Calculated properties

Formula & Symmetry & Case & Method & Volume change [%] \\
\hline
SrFeNO₂ & #123 & pressurized to 5 GPa & DFT-PBEsol & -2.933 \\